r²SCAN run on Al2SiO [R-3m] finished: ΔEf = -0.95 eV atom⁻¹
r²SCAN run on Ra2CeO4 [I4/mmm] finished: ΔEf = -3.14 eV atom⁻¹
r2SCAN+rVV10 run on 2H-MoSeS [P63mc] finished: ΔEf = -0.87 eV atom⁻¹
r2SCAN+U run on Sr8MgFe4WO20 [P4/n] finished: ΔEf = -2.58 eV atom⁻¹
r²SCAN run on Mg2Mo2C [P-3m1] finished: ΔEf = 0.01 eV atom⁻¹
r2SCAN+rVV10 run on La2RuIr5 [P-3m1] finished: ΔEf = -0.47 eV atom⁻¹
r²SCAN run on NaLi3Rh2O6 [C2/m] finished: ΔEf = -1.53 eV atom⁻¹
r²SCAN run on Nb2InC MAX phase finished: ΔEf = -0.53 eV atom⁻¹
r²SCAN run on RbTi10Nb5Tl2PbSn4 [C2/m] finished: ΔEf = -0.25 eV atom⁻¹
r²SCAN run on RePtAg [R-3m] finished: ΔEf = -0.08 eV atom⁻¹
r2SCAN+rVV10 run on Li4GeSe4 [Pnma] finished: ΔEf = -1.08 eV atom⁻¹
r²SCAN run on sulvanite Cu3NbTe4 [P-43m] finished: ΔEf = -0.36 eV atom⁻¹
r2SCAN+rVV10 run on AgGa11O12F12 [C2] finished: ΔEf = -2.30 eV atom⁻¹
r2SCAN+rVV10 run on Pb3W2Te7 [P1] finished: ΔEf = -0.25 eV atom⁻¹
r²SCAN run on LaGaSe3 [Pnma] finished: ΔEf = -1.43 eV atom⁻¹
r2SCAN+rVV10 run on NaAg [Fm-3m] finished: ΔEf = 0.36 eV atom⁻¹